Computed values

According to transition-state theory on r²SCAN+rVV10, the reaction [C5H7O2]* + Mo(C6H6)2 → [C5H7O2]Mo(C6H6)* + C6H6 at a full inhibitor layer of acetylacetone (enol) (bound by Hacac → C5H7O2* + ½ H2; 2.7 per nm²) on bare tungsten(110) (1.48 nm² cell, gas at 10 Pa) (remark: not checked against measurements; a structure isn't fully relaxed; from a constrained structure, not a true saddle; with estimated vibrations) has a decadic logarithm of the reaction probability per incident molecule at 250 °C of -18.0. At the transition-state theory on HSE06-D3(BJ)//r²SCAN+rVV10 level, the reaction O-H* + Mn(iPr-amd)2 → O-Mn(iPr-amd)* + HiPr-amd (Mn(iPr-amd)2 = bis(N,N'-diisopropylacetamidinato)manganese) on a-SiO2 (4.1 OH/nm²) (1.45 nm² cell, gas at 10 Pa) (remark: r2SCAN+rVV10 missed its lab check on sticking probabilities; an upper limit; no saddle was found; one patch of a glass that a learned potential made; the slab has a lower form) shows a decadic logarithm of the reaction probability per incident molecule at 250 °C of 0.0. At the transition-state theory on optB88-vdW//r²SCAN+rVV10 level, the reaction [C6H5N]H* + ZnEt2 → [C6H5N]ZnEt* + C2H6 (ZnEt2 = diethylzinc) at a full inhibitor layer of aniline (bound by aniline → C6H6N* + ½ H2; 4.5 per nm²), less one molecule per cell, on clean TiN(100) (1.78 nm² cell, gas at 10 Pa) (remark: not checked against measurements; with estimated vibrations) shows a decadic logarithm of the reaction probability per incident molecule at 250 °C of -11.8. At the transition-state theory on r²SCAN+rVV10 level, the reaction Ru(acac)3 → Ru(acac)2* + acac* (Ru(acac)3 = tris(acetylacetonato)ruthenium) on bare cubic TaN(100), distorted (1.54 nm² cell, gas at 10 Pa) (remark: this method missed its lab check on sticking probabilities; a structure isn't fully relaxed; from a constrained structure, not a true saddle; the ideal slab's distortion is peculiar to this cell; with estimated vibrations) shows a decadic logarithm of the reaction probability per incident molecule at 250 °C of 0.0. At the transition-state theory on rev-vdW-DF2//r²SCAN+rVV10 level, the reaction [C6H12BO2]* + MoCl5 → Cl* + [C6H12BO2]MoCl4* at a full inhibitor layer of pinacolborane (bound by HBpin → BC6H12O2* + ½ H2; 2.6 per nm²) on bare molybdenum(110) (1.54 nm² cell, gas at 10 Pa) (remark: not checked against measurements; each molecule is taken to wait as the bound ion; from a constrained structure, not a true saddle; the top is only an upper limit; the top may be a constrained point on the way into the layer; with estimated vibrations) shows a decadic logarithm of the reaction probability per incident molecule at 400 °C of -2.5. According to transition-state theory on r²SCAN+rVV10, the reaction [C4H9S]* + AlEt3 → Et* + [C4H9S]AlEt2 (AlEt3 = triethylaluminium) at a full inhibitor layer of butanethiol (bound by BuSH → C4H9S* + ½ H2; 5.7 per nm²), less one molecule per cell, on bare ruthenium(0001) (1.57 nm² cell, gas at 10 Pa) (remark: not checked against measurements; no saddle was found; the products lie above the transition state; with estimated vibrations) has a decadic logarithm of the reaction probability per incident molecule at 250 °C of -11.9. At the transition-state theory on r²SCAN+rVV10 level, the reaction [C4H9S]* + MoCl5 → Cl* + [C4H9S]MoCl4 at a full inhibitor layer of butanethiol (bound by BuSH → C4H9S* + ½ H2; 6.5 per nm²) on clean NiAl(110) (0.92 nm² cell, gas at 10 Pa) (remark: not checked against measurements; an inhibitor lifts off the surface, over an unknown barrier; from a constrained structure, not a true saddle; includes a rearrangement of the surface; the top is only an upper limit; the top may be a constrained point on the way into the layer; with estimated vibrations) shows a decadic logarithm of the reaction probability per incident molecule at 400 °C of -13.9. At the transition-state theory on optB88-vdW//r²SCAN+rVV10 level, the reaction [C6H6N]* + MoCl5 → Cl* + [C6H6N]MoCl4 at a full inhibitor layer of aniline (bound by aniline + OH* → C6H6N* + H2O; 4.9 per nm²), less one molecule per cell, on hydroxylated (0001) surface of wurtzite ZnO with 5.6 bridging OH groups per nm² (1.44 nm² cell, gas at 10 Pa) (remark: not checked against measurements; from a constrained structure, not a true saddle; the polar slab has an unscreened field; the reference layer relaxed to a lower form; with estimated vibrations) shows a decadic logarithm of the reaction probability per incident molecule at 400 °C of -10.2.